S hopping between interstitial positions in elemental tantalum (Ta) (Im-3m, cubic) was studied in r²SCAN + harmonic transition-state theory (remark: not checked against measurements), where its log10 of the diffusion coefficient in m²/s at 100 °C equals -22.9, its log10 of the diffusion coefficient in m²/s at 400 °C equals -15.7, its log10 of the diffusion coefficient in m²/s at 800 °C equals -12.3, its diffusion activation energy Q (from the slope of the Arrhenius plot at 400 °C) equals 1.20 eV and its log₁₀[D₀/(m² s⁻¹)] at 400 °C equals -6.7.

Cl replacing O complexed with Hf replacing Zr in monoclinic zirconium(IV) oxide (P21/c, monoclinic) (charge 0, spin 1/2, on the O site with 3 Zr at a mean 2.09 Å, about C1 symmetry, nucleus: Zr with 7 O at 2.06 to 2.29 Å, 3.12 Å from the atom with the most spin) was studied in HSE06 (remark: not checked against measurements), where its C_Q(⁹¹Zr) equals -8.26 MHz and its EFG asymmetry parameter η equals 0.71.

Within r²SCAN+rVV10, a B atom (bonded to 3 Cl, and to O of the surface) of intact adsorbed BCl3 on (0001)-oriented β-Si3N4 with surface concentrations of 6.0 × 10¹⁴ OH/cm² and 6.0 × 10¹⁴ NH/cm² (adsorbate coverage of 0.67 per nm²) (remark: the surface is metastable, as it has a lower form; a bond of the surface opens) is found to have a shortest B–Cl bond length of 1.81 Å, a B-Cl bond length (max) of 1.99 Å, a B–O bond length to the surface of 1.42 Å and a vertical distance above the highest heavy atom of the adsorbate-free surface of 1.3 Å.

W replacing Co at the coincident-site interface formed by Si-terminated CoSi2(111) and Ta-terminated WC-type TaN(0001) (1 solute per 0.86 nm², 7:12 surface unit cell match, twist angle 10.9°, TaN strain -2.2% and -2.2%) was studied in PBEsol (remark: the same calculation in r2SCAN missed its lab check; an idealized interface, with no sites tried inside the TaN; the conductor would break within itself first), where its change in ideal work of separation per segregant atom, Rice-Wang thermodynamic model, segregant on the TaN fracture surface (negative if embrittling) equals 2.90 eV.

the gas-phase dissociation LaCp2Br → LaCpBr + Cp was studied in PBE0-D3(BJ)//ωB97X-D3(BJ) (remark: not checked against measurements), where its BDE at 0 K equals 4.29 eV.

Interstitial H complexed with a N self-interstitial in alpha-gallium mononitride (spin-polarized, total moment 0 μB at charge state +2 and 1 μB at charge state +1) was studied in HSE06 (remark: the pair isn't bound at some charges; such barriers missed their lab check, and real ones can be far lower), where its Marcus activation energy for electron capture by the defect in charge state +2 equals 1.31 eV, its classical hole-capture energy barrier from the crossing of the configuration-coordinate curves, initial charge +1 equals 0.19 eV and its hole capture barrier from Marcus theory (initial charge state +1) equals 0.19 eV.

Within r²SCAN+rVV10, Ni adatom on graphene, biaxial tensile strain ε = 3%, single-adatom limit is found to have a closest C separation at the energetically most favourable adsorption site of 2.09 Å, a height above the topmost atom of the clean surface at the most stable adsorption site of 1.45 Å, a Bader charge in the most favourable adsorption site of 0.51 e and an adatom local spin magnetic moment, magnitude, by Hirshfeld analysis at the energetically most favorable site of 0.00 Bohr magnetons.

An N atom (in C5H14NOSn; bonded to 2 C and Sn, and to Ga of the surface) of the adsorbed product of the step O-Sn(iPr)(NMe2)2* + H2O → O-Sn(iPr)(NMe2)(OH)* + HNMe2 (earlier: Sn(iPr)(NMe2)3 binds at O-H and loses NMe2 as HNMe2) on amorphous InGaZnO4 surface at a coverage of 6.9 OH per nm² (adsorbate coverage of 0.86 per nm²) was studied in PBEsol ΔSCF on r²SCAN+rVV10 geometries (remark: its lab check passed, but had no case like this; one small patch, and a learned potential made the glass; the surface is metastable, as it has a lower form; the product may have lower forms), where its BE(N 1s) relative to E_vac of the surface prior to adsorption (single-line experimental calibration) equals 403.84 eV.

A Zn atom (bonded to 4 O; to 5 O without the defect; 2.02 Å from the defect) at an O vacancy (charge +2; the missing O was bonded to 4 Zn; nearest metals Zn at 1.9 Å, Zn at 2.0 Å, Zn at 2.3 Å, Zn at 2.4 Å and Ga at 2.9 Å) in amorphous Ga-Zn oxide (Ga:Zn = 1:5) was studied in r2SCAN (remark: not checked against measurements; a learned potential made the glass; without the cell's charged background, about 0.2 eV higher per unit of positive charge; with the core hole its sign may differ), where its initial-state ΔBE(Zn 1s) vs. the Zn mean in the defect-free film equals 0.14 eV and its change in the atom's initial-state Zn 1s binding energy on introducing the defect equals 0.33 eV.

Within B2GP-PLYP-D3(BJ)//ωB97X-D3(BJ), the gas-phase dissociative electron attachment e⁻ + Zr(NMe2)3(O2CH) → Zr(NMe2)2(O2CH) + NMe2⁻ (remark: not checked against measurements) is found to have a thermodynamic threshold (T = 0 K) of 3.47 eV.

Cr replacing Ti in anatase titanium(IV) oxide (charge +1, spin 1/2, about Cs symmetry, nucleus: O with 1 Cr at 1.90 Å and 2 Ti at 1.96 to 1.98 Å, 1.9 Å from the atom with the most spin, mean of 2 alike) was studied in r²SCAN on HSE06 geometries, where its electric quadrupole interaction constant eQV_zz/h of O-17 equals -3.14 MHz and its net spin within the atom's Voronoi cell equals 0.019 electrons.

Within RPBE//rev-vdW-DF2, CHOH on Ru(0001) with 2.9 preadsorbed PF3 per nm² (periodic surface cell of 1.02 square nanometres) (remark: the same calculation in rev-vdW-DF2 missed its lab check on clean surfaces; an adsorbed state may be short-lived) is found to have an E_form (ref. CH4(g), H2O(g), H2(g)) of 2.06 eV.

the reaction Rh(Cp)* → Rh(cyclo[CCHCHCHCH])* + H* on Al/Rh-terminated RhAl(110) precovered with 2.0 Al(CH3) per nm² (periodic surface cell of 1.01 square nanometres) was studied in harmonic transition-state theory on RPBE//rev-vdW-DF2 (remark: an adsorbed state may be short-lived), where its lg(k_rev/s⁻¹) at 300 °C, site-normalised, unit coverages equals 7.9.

Within B3LYP-D4/C-PCM, the first intermediate in the aqueous cleavage of the Ge-Ge bond of GeH2(GeH3)-GeH3 (a cluster model of germanium) by F⁻ (6 further explicit waters, etchant at 1 mol/L, direct path with no adduct; at this point: with the bond broken and a new group on the center) is found to have a Ge-Ge bond distance (bond to the leaving group) of 3.552 Å, a d(Ge–F) of the new bond of 1.894 Å and an angle between the newly bound group and the leaving group at the reaction center of 161 °.

Ge–H bond oxidation in Ge(GeH3)F2-H (germanium cluster model) by aqueous peracetic acid (PAA) (stepwise oxidative pathway, 1 M etchant, 3 added explicit waters) was studied in LC-ωPBE-D3(BJ)/SMD//B3LYP-D4 (remark: this method missed its lab check; ωB97M-V's barriers for Ge and SiGe are far above those from measured etch rates), where its largest free energy barrier at 25 °C measured from the reactants or any preceding minimum equals 147.0 kJ mol⁻¹ and its log10 of the reaction rate per bond in 1/s from the Eyring equation at 25 °C with 1 M etchant equals -13.0.

Within PBE0-D3(BJ)//ωB97X-D3(BJ), the gas-phase dissociative ionization e⁻ + Co(CO)(NO)(NMe3) → Co(NO)(NMe3)⁺ + CO + 2 e⁻ (remark: not checked against measurements; a ground state's spin is unsure) is found to have a thermodynamic threshold (T = 0 K) of 7.35 eV.